We ran ωB97X-D3(BJ) on gaseous Hf(NMe2)(OH)3 (name: (dimethylamido)trihydroxohafnium) and found that its Hf–N distance is 2.036 Å, its Hf–O interatomic distance (central atom to ligand) is 1.941 Å, its smallest angle between Hf–N and Hf–O bonds at the same Hf atom is 106 °, its maximum bond angle θ(N-Hf-O) is 110 °, its θ_min(O–Hf–O) is 109 ° and its largest O–Hf–O bond angle is 115 °.

When gaseous Hf(NH2)2⁻ (doublet, anion of: diamidohafnium) is calculated with ωB97X-D3(BJ) (remark: more diffuse functions might bind the anion more), the Hf–N interatomic distance (central atom to ligand) is 2.073 Å and the θ_N-Hf-N is 137 °.

We ran ωB97X-D3(BJ) on the transition state of the gas-phase ligand exchange Hf(N(CH3)2)4 + BH3 → HfH(N(CH3)2)3 + BH2N(CH3)2 (singlet PES, step 2/2) and found that its Hf-N bond length (bond that breaks during the reaction) is 3.45 Å, its Hf-N MBO (bond broken on reaction) is 0.02, its B-H bond length (bond that breaks during the reaction) is 1.29 Å, its B-H MBO (bond broken on reaction) is 0.60, its hafnium–hydrogen distance for the bond that the reaction forms is 2.05 Å and its bond order (Mayer) of the Hf–H bond formed on going from reactants to products is 0.34.

We ran ωB97X-D3(BJ) on the gas-phase reaction Hf(N(CH3)2)4 + Si(NH2)4 → Hf(NHSi(NH2)3)(N(CH3)2)3 + HN(CH3)2 (second reactant: a molecular model of an amino group; surface modeled: silicon nitride) (remark: the new group bends back onto the metal, which a surface may not allow) and found that its distance between the newly bonded Hf and N atoms in the first product is 2.11 Å, its Mayer's bond order for the new hafnium-nitrogen bond in the first-listed product is 0.91 and its net atomic charge of Hf in the first product by Hirshfeld partitioning is 0.68 e.

We ran B3LYP-D4/C-PCM on the first transition state in the aqueous cleavage of the Hf-N bond of Hf(NH2)3-NHHf(NH2)3 (a cluster model of a nitrogen-rich nitride of Hf) by F⁻ (3 further explicit waters, etchant at 1 mol/L, a path on which the metal first binds the new group; at this point: Hf-F forms) and found that its Hf–N_LG distance (LG: leaving group) is 2.315 Å, its imag. freq. (abs. value) is 96 cm^-1, its Hf···F distance for the bond being formed is 3.023 Å and its angle between the incoming and leaving groups at the reaction center is 135 °.

We ran B3LYP-D4/C-PCM on the first intermediate in the aqueous cleavage of the Hf-N bond of Hf(OH)3-NHHf(OH)3 (a cluster model of the oxidised surface of a nitride of Hf) by H2O2 (keeping its O-O bond) (3 further explicit waters, etchant at 1 mol/L, a path on which the metal first binds the new group; at this point: with the bond whole and a new group other than water on the metal) and found that its Hf–N_LG distance (LG: leaving group) is 2.347 Å.